Calculated properties

Crystal  System  Theory  Remark  Result
amorphous InGaZnO4 of low density (5.24 g/cm³)  hydroxyl's O at interstitial H (charge +1)  r2SCAN with half a core hole  such values missed their lab check; a learned potential made the glass; some sites aren't minima in HSE06; some sites include a lasting rearrangement of the glass  shift of the onset of the O K-edge absorption (relative to the same atom without the defect, mean over the 3 sites where it's bonded to 1 In, 1 Ga and 1 Zn) 2.19 eV; shift of the onset of the O K-edge absorption (relative to the same atom without the defect, mean over the 3 sites where it's bonded to 3 Zn) 2.49 eV; shift of the centroid of the O K-edge absorption (relative to the same atom without the defect, mean over 36 sites) 1.35 eV; shift of the centroid of the O K-edge absorption (relative to the same atom without the defect, lowest of 36 sites) 0.87 eV; shift of the centroid of the O K-edge absorption (relative to the same atom without the defect, highest of 36 sites) 1.97 eV
amorphous In-Ga oxide (In:Ga = 2:1)  O atom (of a hydroxyl; neighbours In at 2.09 Å (which has 5 O), In at 2.14 Å (6 O), In at 2.55 Å (6 O); H at 0.992 Å; 0.99 Å from the defect) at interstitial H (charge +1; as a hydroxyl; nearest metals In at 2.5 Å, In at 2.5 Å, In at 2.8 Å, In at 3.0 Å and In at 3.1 Å)  r2SCAN with half a core hole  such values missed their lab check; a learned potential made the glass  shift of the onset of the O K-edge absorption (relative to the same atom without the defect) 2.10 eV; shift of the centroid of the O K-edge absorption (relative to the same atom without the defect) 1.47 eV
amorphous mixed oxide of indium, gallium and zinc in the atomic proportions 2:3:1  O atom (neighbours Ga at 1.90 Å (which has 5 O), Ga at 2.01 Å (5 O), In at 2.17 Å (6 O), Ga at 2.19 Å (5 O); 2.4 Å from the defect) at an O vacancy (charge +2; the missing O was bonded to 1 In and 2 Ga; nearest metals In at 2.1 Å, Ga at 2.3 Å, Ga at 2.5 Å, Ga at 2.6 Å and Ga at 3.5 Å)  r2SCAN with a full core hole  such values missed their lab check; a learned potential made the glass  shift of the onset of the O K-edge absorption (relative to the same atom without the defect) -0.35 eV; shift of the centroid of the O K-edge absorption (relative to the same atom without the defect) 0.13 eV
amorphous In-Zn oxide (In:Zn = 1:5)  O atom (neighbours Zn at 1.94 Å (which has 3 O), Zn at 1.98 Å (4 O), Zn at 2.05 Å (4 O), Zn at 2.25 Å (3 O); 2.91 Å from the defect) at an O vacancy (charge 0; the missing O was bonded to 1 In and 3 Zn; nearest metals Zn at 1.5 Å, Zn at 2.0 Å, Zn at 2.4 Å, In at 2.5 Å and Zn at 3.1 Å)  r2SCAN with a full core hole  such values missed their lab check; a learned potential made the glass  shift of the onset of the O K-edge absorption (relative to the same atom without the defect) -0.70 eV; shift of the centroid of the O K-edge absorption (relative to the same atom without the defect) -0.29 eV
amorphous In-Ga oxide (In:Ga = 1:2)  O atom (neighbours Ga at 1.80 Å (which has 4 O), Ga at 1.88 Å (4 O), In at 2.13 Å (5 O); 1.42 Å from the defect) at an O vacancy (charge +2; the missing O was bonded to 1 In and 2 Ga; nearest metals Ga at 1.7 Å, Ga at 1.9 Å, In at 2.2 Å, In at 3.2 Å and Ga at 3.5 Å)  r2SCAN with a full core hole  such values missed their lab check; a learned potential made the glass  shift of the onset of the O K-edge absorption (relative to the same atom without the defect) 0.42 eV; shift of the centroid of the O K-edge absorption (relative to the same atom without the defect) -0.22 eV
non-crystalline In-Ga oxide of metal composition In:Ga = 1:5  O atom (of a hydroxyl; neighbours Ga at 1.84 Å (which has 4 O), In at 2.15 Å (6 O); H at 0.987 Å; 0.99 Å from the defect) at interstitial H (charge +1; as a hydroxyl; nearest metals Ga at 2.2 Å, Ga at 2.5 Å, In at 2.6 Å, Ga at 2.8 Å and Ga at 3.0 Å)  LAK with a full core hole on r2SCAN geometries  such values missed their lab check; a learned potential made the glass  shift of the onset of the O K-edge absorption (relative to the same atom without the defect) 1.84 eV; shift of the centroid of the O K-edge absorption (relative to the same atom without the defect) 0.90 eV
amorphous In-Ga-Zn oxide (In:Ga:Zn = 3:1:2)  O atom (neighbours Zn at 1.93 Å (which has 4 O), Zn at 2.11 Å (4 O), In at 2.18 Å (5 O), In at 2.33 Å (5 O); 2.49 Å from the defect) at an O vacancy (charge +2; the missing O was bonded to 1 In and 3 Zn; nearest metals Zn at 2.2 Å, In at 2.3 Å, Zn at 2.5 Å, Zn at 2.5 Å and Zn at 3.4 Å)  LAK with a full core hole on r2SCAN geometries  such values missed their lab check; a learned potential made the glass  shift of the onset of the O K-edge absorption (relative to the same atom without the defect) 0.24 eV; shift of the centroid of the O K-edge absorption (relative to the same atom without the defect) 0.04 eV
amorphous mixed oxide of indium, gallium and zinc in the atomic proportions 5:1:3  O atom (neighbours Ga at 1.88 Å (which has 3 O), In at 2.05 Å (5 O), In at 2.18 Å (6 O); 2.96 Å from the defect) at an O vacancy (charge 0; the missing O was bonded to 1 In, 1 Ga and 1 Zn; nearest metals Ga at 1.4 Å, Zn at 1.6 Å, In at 2.1 Å, Zn at 3.3 Å and Zn at 3.4 Å)  r2SCAN with half a core hole  such values missed their lab check; a learned potential made the glass  shift of the onset of the O K-edge absorption (relative to the same atom without the defect) -0.61 eV; shift of the centroid of the O K-edge absorption (relative to the same atom without the defect) -0.06 eV
amorphous In-Zn oxide (In:Zn = 1:2)  O atom (of a hydroxyl; neighbours In at 2.17 Å (which has 5 O), In at 2.33 Å (6 O), In at 2.34 Å (5 O); H at 0.970 Å; 0.97 Å from the defect) at interstitial H (charge +1; as a hydroxyl; nearest metals In at 2.5 Å, In at 2.5 Å, In at 2.6 Å, In at 2.7 Å and In at 3.5 Å)  r2SCAN with a full core hole  such values missed their lab check; a learned potential made the glass; includes a lasting rearrangement of the glass  shift of the onset of the O K-edge absorption (relative to the same atom without the defect) 2.20 eV; shift of the centroid of the O K-edge absorption (relative to the same atom without the defect) 0.76 eV
non-crystalline Ga-Zn oxide of metal composition Ga:Zn = 1:2  O atom (neighbours Zn at 1.95 Å (which has 4 O), Zn at 1.98 Å (3 O), Ga at 2.00 Å (4 O), Zn at 2.10 Å (4 O); 2.28 Å from the defect) at an O vacancy (charge 0; the missing O was bonded to 2 Ga and 2 Zn; nearest metals Ga at 1.5 Å, Zn at 1.5 Å, Ga at 1.9 Å, Zn at 2.9 Å and Ga at 3.5 Å)  r2SCAN with half a core hole  such values missed their lab check; a learned potential made the glass  shift of the onset of the O K-edge absorption (relative to the same atom without the defect) -0.42 eV; shift of the centroid of the O K-edge absorption (relative to the same atom without the defect) -0.18 eV
amorphous Ga-Zn oxide (Ga:Zn = 5:1)  O atom (of a hydroxyl; neighbours Ga at 1.86 Å (which has 4 O), Ga at 2.04 Å (5 O); H at 1.007 Å; 1.01 Å from the defect) at interstitial H (charge +1; as a hydroxyl; nearest metals Ga at 2.3 Å, Ga at 2.5 Å, Zn at 2.6 Å, Ga at 2.6 Å and Zn at 3.1 Å)  LAK with a full core hole on r2SCAN geometries  such values missed their lab check; a learned potential made the glass  shift of the onset of the O K-edge absorption (relative to the same atom without the defect) 1.81 eV; shift of the centroid of the O K-edge absorption (relative to the same atom without the defect) 1.32 eV
non-crystalline Ga-Zn oxide of metal composition Ga:Zn = 1:5  O atom (neighbours Zn at 1.95 Å (which has 4 O), Zn at 1.97 Å (4 O), Zn at 1.99 Å (4 O), Zn at 2.01 Å (4 O); 2.16 Å from the defect) at an O vacancy (charge +2; the missing O was bonded to 4 Zn; nearest metals Zn at 2.1 Å, Zn at 2.4 Å, Zn at 2.5 Å, Zn at 2.5 Å and Zn at 3.0 Å)  LAK with a full core hole on r2SCAN geometries  such values missed their lab check; a learned potential made the glass  shift of the onset of the O K-edge absorption (relative to the same atom without the defect) 0.05 eV; shift of the centroid of the O K-edge absorption (relative to the same atom without the defect) -0.30 eV
amorphous mixed oxide of indium, gallium and zinc in the atomic proportions 1:3:2  O atom (neighbours Zn at 1.93 Å (which has 5 O), Ga at 1.94 Å (3 O), Zn at 2.10 Å (4 O), Zn at 2.10 Å (4 O); 3.27 Å from the defect) at an O vacancy (charge 0; the missing O was bonded to 2 Ga and 2 Zn; nearest metals Zn at 1.5 Å, Ga at 1.5 Å, Zn at 2.3 Å, Ga at 2.3 Å and Ga at 3.5 Å)  LAK with a full core hole on r2SCAN geometries  such values missed their lab check; a learned potential made the glass  shift of the onset of the O K-edge absorption (relative to the same atom without the defect) -0.36 eV; shift of the centroid of the O K-edge absorption (relative to the same atom without the defect) 0.10 eV
non-crystalline In-Zn oxide of metal composition In:Zn = 5:1  O atom (of a hydroxyl; neighbours In at 2.24 Å (which has 6 O), In at 2.37 Å (6 O), In at 2.46 Å (6 O); H at 0.971 Å; 0.97 Å from the defect) at interstitial H (charge +1; as a hydroxyl; nearest metals In at 2.7 Å, Zn at 2.7 Å, In at 2.8 Å, In at 2.9 Å and In at 3.2 Å)  r2SCAN with half a core hole  such values missed their lab check; a learned potential made the glass; includes a lasting rearrangement of the glass  shift of the onset of the O K-edge absorption (relative to the same atom without the defect) 1.76 eV; shift of the centroid of the O K-edge absorption (relative to the same atom without the defect) 1.35 eV
amorphous mixed oxide of indium, gallium and zinc in the atomic proportions 4:1:1  O atom (of a hydroxyl; neighbours In at 2.09 Å (which has 5 O), In at 2.28 Å (6 O), In at 2.41 Å (6 O); H at 0.972 Å; 0.97 Å from the defect) at interstitial H (charge +1; as a hydroxyl; nearest metals In at 2.5 Å, In at 2.5 Å, In at 2.8 Å, In at 3.0 Å and In at 3.3 Å)  r2SCAN with half a core hole  such values missed their lab check; a learned potential made the glass  shift of the onset of the O K-edge absorption (relative to the same atom without the defect) 2.35 eV; shift of the centroid of the O K-edge absorption (relative to the same atom without the defect) 1.26 eV
amorphous mixed oxide of indium, gallium and zinc in the atomic proportions 3:1:1  O atom (neighbours Ga at 1.90 Å (which has 4 O), In at 2.15 Å (5 O), In at 2.32 Å (6 O), In at 2.32 Å (6 O); 2.04 Å from the defect) at an O vacancy (charge +2; the missing O was bonded to 2 In and 1 Ga; nearest metals Ga at 1.8 Å, In at 2.0 Å, In at 2.5 Å, In at 3.4 Å and Zn at 3.5 Å)  LAK with a full core hole on r2SCAN geometries  such values missed their lab check; a learned potential made the glass; includes a lasting rearrangement of the glass  shift of the onset of the O K-edge absorption (relative to the same atom without the defect) 0.46 eV; shift of the centroid of the O K-edge absorption (relative to the same atom without the defect) -0.07 eV
amorphous mixed oxide of indium, gallium and zinc in the atomic proportions 2:1:1  O atom (neighbours Ga at 1.87 Å (which has 5 O), In at 2.08 Å (4 O), In at 2.21 Å (5 O); 1.61 Å from the defect) at an O vacancy (charge +2; the missing O was bonded to 2 In, 1 Ga and 1 Zn; nearest metals In at 2.1 Å, Ga at 2.4 Å, In at 2.7 Å, Zn at 2.7 Å and In at 3.5 Å)  r2SCAN with half a core hole  such values missed their lab check; a learned potential made the glass  shift of the onset of the O K-edge absorption (relative to the same atom without the defect) -0.09 eV; shift of the centroid of the O K-edge absorption (relative to the same atom without the defect) -0.24 eV
amorphous In-Ga oxide (In:Ga = 1:1)  O atom (neighbours Ga at 1.98 Å (which has 5 O), In at 2.03 Å (4 O), In at 2.16 Å (5 O); 2.78 Å from the defect) at an O vacancy (charge +2; the missing O was bonded to 1 In and 2 Ga; nearest metals In at 2.4 Å, Ga at 2.9 Å, In at 3.3 Å, Ga at 3.4 Å and Ga at 3.5 Å)  r2SCAN with a full core hole  such values missed their lab check; a learned potential made the glass; includes a lasting rearrangement of the glass  shift of the onset of the O K-edge absorption (relative to the same atom without the defect) -1.07 eV; shift of the centroid of the O K-edge absorption (relative to the same atom without the defect) -0.17 eV
non-crystalline Ga-Zn oxide of metal composition Ga:Zn = 2:1  O atom (neighbours Ga at 1.87 Å (which has 5 O), Ga at 1.92 Å (3 O), Zn at 1.93 Å (4 O); 3.07 Å from the defect) at an O vacancy (charge 0; the missing O was bonded to 3 Ga; nearest metals Ga at 1.6 Å, Ga at 1.7 Å, Ga at 2.4 Å, Ga at 2.8 Å and Zn at 3.1 Å)  r2SCAN with a full core hole  such values missed their lab check; a learned potential made the glass; includes a lasting rearrangement of the glass  shift of the onset of the O K-edge absorption (relative to the same atom without the defect) -0.45 eV; shift of the centroid of the O K-edge absorption (relative to the same atom without the defect) 0.09 eV